Simulation summary

| Formula | Space group | Case | Method | Remark | ⁹¹Zr anisotropic hyperfine coupling constant b (A∥ = a + 2b) [MHz] |
|---|---|---|---|---|---|
| ordered Hf0.5Zr0.5O2 | Pc, #7 | Y_Hf–N_O center, polar orthorhombic phase, Hf and Zr in alternate (001) planes, charge +3, spin 1/2, on the O site with 2 Hf and 1 Zr at a mean 2.11 Å, about C1 symmetry, nucleus: Zr with 6 O at 1.99 to 2.24 Å and 1 N at 2.26 Å, 2.26 Å from the atom with the most spin | r2SCAN on HSE06 geometries | the isotropic part lacks core polarization; in a test radical the isotropic part was over 25% off the all-electron value | -5.49 |
| monoclinic ZrO2 | P21/c | C on O's site next to Cl on O's site, charge 0, spin 1/2, on the O site with 4 Zr at a mean 2.21 Å and the O site with 3 Zr at a mean 2.09 Å, about C1 symmetry, nucleus: Zr with 5 O at 2.06 to 2.26 Å, 1 C at 2.31 Å and 1 Cl at 2.43 Å, 2.31 Å from the atom with the most spin | PBEsol on HSE06 geometries | this charge is never the stable one; the isotropic part lacks core polarization | -3.82 |